Computed values

formula  system  theory  remark  result
GeH$_{2}$Br + H⁺ + 2e⁻ channel in the electron ionization of gas-phase GeH$_{3}$Br  -  CCSD(T)//ωB97X-D3(BJ)  not checked against measurements  thermodynamic threshold energy at 0 K 17.12 eV
bare α-Al2O3(0001)  etch step *OH + *OH → *O + H2O(g) (H2O forming from OH and a neighbouring OH; once the site has reacted with 2 HBr), 1.37 nm² cell  HSE06-D3(BJ)//r²SCAN+rVV10  not checked against measurements; may include halogens' moves to other cations; other bonds change too; the initial surface may have a lower form  reaction energy (to the separated products, at the best site found) 2.74 eV
an isolated pair of neutral Cu and Cs atoms  lowest electronic state found, head-on collision, by centre-of-mass energy  scalar-relativistic Hartree-Fock  not checked against measurements  apsis of the collision at 3000 eV 0.4591 Å
Si dangling bond (backed by three Si) near the interface of SiO2 on Si(001) under 1.5% biaxial tension  d = 0.9 Å into Si from interface 2, ε$_{F}$ at E$_{V}$ of Si, vs. H$_{2}$ molecules  HSE06  one site in one model; not checked against measurements  E$_{f}$ from the H-passivated site, q = +1 1.29 eV; E$_{f}$ from the H-passivated site, q = 0 1.10 eV; E$_{f}$ from the H-passivated site, q = -1 1.97 eV